DFT results

We ran PBEsol at r²SCAN's lattice on the O-Al pair (O_i–Al_Ga) in InGaZnO4 (IGZO) in P2/m, no. 10 (Ga/Zn row ordering, q = +2, point group C1) and found that its mean O–O distance (defect O to 2 neighbours) is 1.459 Å and its average distance between the defect Al atom and 3 neighboring O atoms is 1.798 Å.

When an O interstitial in monoclinic hafnium oxide (charge state +2, C1 symmetry) is calculated with r²SCAN, the mean O–O distance (defect O to 2 neighbours) is 1.482 Å and the net μ_spin is 0 Bohr magnetons.

We ran r²SCAN on the O-Ti pair (O_i–Ti_Zr) in monoclinic zirconia in P21/c, no. 14 (charge state +2, C1 symmetry) and found that its mean O–O distance (defect O to 2 neighbours) is 1.465 Å and its net μ_spin is 0 Bohr magnetons.

When the O-Ga pair (O_i–Ga_In) in cubic indium oxide (charge state +2, C1 symmetry) is calculated with RPBE at r²SCAN's lattice, the mean O–O distance (defect O to 2 neighbours) is 1.465 Å.